unimolecular decomposition of MnOCl(g) to MnO(g) and Cl(g) by B2GP-PLYP-D3(BJ)//ωB97X-D3(BJ) (remark: not checked against measurements) → bond dissociation energy (BDE) at 0 K 3.96 eV